HSE06 predicts that the (O(N) + Zr(Al)) complex in aluminum nitride (AlN) (charge 0, spin 1, about Cs symmetry, nucleus: O with 3 Al at 1.82 to 1.97 Å and 1 Zr at 2.21 Å, part of the defect, 2.21 Å from the atom with the most spin) (remark: the ground state is unsure) has a p-projected spin magnetization within the atom's PAW sphere of 0.035 electrons.

optB88-vdW//rev-vdW-DF2 gives RuCl₂(CO)₃ adsorbed on the Ru(0001) surface precovered with 15.7 × 10^14 Zn atoms/cm² (simulation cell of 1.59 nm² in the surface plane) (remark: the same calculation in rev-vdW-DF2 missed its lab check on clean surfaces; it may split as it lands; an adsorbed state may be short-lived; the clean surface's cell may differ in width) a shift in adsorption energy vs. the clean surface (positive if weaker) of 2.41 eV.

rev-vdW-DF2 gives AlH2(Me-amd) adsorbed on Al/Cu-terminated η2-CuAl(001) (axes b < c < a) (Me-amd: N,N'-dimethylacetamidinate) a change in zero-point energy upon adsorption of 0.05 eV, a Bader charge on the adsorbate (net) of -1.49 e, a ΔΦ_ads at an area of 1.23 nm² per adsorbate of -0.39 eV and a wavenumber of the stiffest harmonic adsorbate mode of 3009 1/cm.

r²SCAN+rVV10 gives the reaction Si-H + H2S → Si-SH + H2 of one molecule with one Si-H bond in amorphous Si:H at 10 at.% H concentration (cell composition H₁₂Si₁₀₈) (single bond picked as typical, 1.49 Å, attacked Si with H/Si neighbour counts 2/2, leaving H with 1 Si neighbours) (remark: this method missed its lab check on reaction energies; a learned potential made the glass; some cells of the glass have a lower form) a net reaction energy (zero at infinitely separated molecule and glass, byproduct evolved as free gas, exothermic negative) of -0.52 eV.

rev-vdW-DF2 gives the reaction Ti(CH3)2Cp2* → Ti(cyclo[CCHCHCHCH])(CH3)2(Cp)* + H* on Si-terminated C54-TiSi2(111) precovered with 7.7 CH3 per nm² (1.82 nm² cell) (remark: this method missed its lab check on clean surfaces' barriers; the surface itself rearranges; the clean surface was searched harder than the layer) a transition-state destabilization relative to the clean surface, both energies referenced to the gas (positive = less stable) of 1.83 eV.

r²SCAN molecular dynamics gives the recoil ejection of SiCl from the surface of Si₀.₅Ge₀.₅(100)-(2×1) with one H per dimer atom and 0.8 Cl per nm² substituted for H (COM kick to SiCl along the outward normal, E_recoil = 8.045 eV, 3 Si-Ge bonds to slab, group's Si at depth 1.94 Å from topmost atom, A_cell = 1.22 nm², T = 0 K, one run) an attractive force drawing SiCl back to the surface after 128.96 fs of 0.69 eV/Å and an attractive force drawing SiCl back to the surface after 164.16 fs of 0.42 eV/Å.

r²SCAN gives an O atom (bonded to 2 In and 2 Zn; 3.97 Å from the defect) at an O vacancy holding one H (charge -1; as H on metal; the missing O was bonded to 2 In and 1 Ga; nearest metals In at 2.0 Å, In at 2.1 Å, Ga at 2.1 Å, Zn at 2.7 Å and Zn at 3.2 Å) in amorphous phase of In-Ga-Zn-O with 2:1:1 cation stoichiometry (remark: not checked against measurements; a learned potential made the glass; it may ionize in a larger cell; metals trap two of the electrons, and in HSE06 such forms are almost never as stable as charge +1; without the cell's charged background, about 0.2 eV higher per unit of positive charge; with the core hole its sign may differ) an initial-state O 1s core-level shift (CLS) from the mean O binding energy in the defect-free film of -0.43 eV and an O 1s BE shift (initial state only, same atom, defective minus pristine) of 0.01 eV.

LAK on r²SCAN geometries predicts that an O atom (bonded to 3 Ga; 3.00 Å from the defect) at an O vacancy (charge 0; the missing O was bonded to 3 Ga; nearest metals Ga at 1.4 Å, Ga at 1.7 Å, Ga at 2.3 Å, Ga at 3.3 Å and Ga at 3.4 Å) in amorphous Ga2O3 (remark: such values missed their lab check; a learned potential made the glass; includes a lasting rearrangement of the glass) has a ¹⁷O quadrupolar coupling constant C_Q of 4.73 MHz.